Computed values

[DFT (LDA)] ordered Sb2Se1.5Te1.5 (C2/m, no. 12), (010) face, slab thickness = 4.1 Å: conduction band minimum below the vacuum level = 3.76 eV
[DFT (r2SCAN)] Mg3P2 (Pn-3m), (111) surface, 7.0 Å film: conduction band minimum below the vacuum level = 2.42 eV
[LAK] AlN (aluminum nitride), freestanding sheet: conduction band minimum below the vacuum level = 2.31 eV
[rev-vdW-DF2] TiAsCl (P3m1, no. 156), freestanding sheet, 3 ML (remark: doubtful): conduction band minimum below the vacuum level = 4.69 eV